Simulation summary

Ni in the symmetric tilt Σ3(112)/[1-10] GB of fcc Cu, most stable site, one solute atom per 0.63 nm²; r²SCAN; distance from the Ni solute to the nearest Cu atom 2.40 Å; Ni solute charge from Bader analysis -0.11 e; atomic volume of the Ni solute (Voronoi) 10.8 Å³